First-principles data

DFT (r2SCAN) gives CsCuInP6O18 (space group P-1) an energy above hull (E_hull) of 0.0 meV atom⁻¹, a crystal binding energy relative to isolated atoms of 5.12 eV/atom and a volumetric mass density of 3.28 g/cm³.

DFT (r2SCAN) predicts that Cs2TlZn3F12 (space group R-3m) has a shear elastic modulus of 25.0 GPa, a tensile modulus of 64.3 GPa, a Poisson's ratio ν of 0.29, a volumetric mass density of 5.05 g/cm³, an incompressibility K of 49.2 GPa and a universal anisotropic index of 0.17.

r²SCAN+U shifted to the HSE06 gap predicts that Pb2AcFeO6 (space group R3) has a calculated offset of the absorption onset above the band gap of 0.20 eV, an energy at which direct absorption first reaches 10 per micrometre of 2.90 eV, a linear absorption coefficient (direct transitions, 589 nm) of 0.00 per μm and a η_max of an ideal 0.5 μm thick solar cell (direct transitions only) of 13.5 %.

r²SCAN+rVV10 predicts that La3SeS2 (space group P-3m1) has a mean net atomic charge of La from Bader analysis of 1.56 e, a mean net atomic charge of Se from Bader analysis of -1.50 e and a mean net atomic charge of S from Bader analysis of -1.59 e.